Simulation summary

formula  space group  case  method  calculated band-gap energy [eV]
Hf3TiO8  I-42m  under 12 GPa  DFT-PBEsol  3.5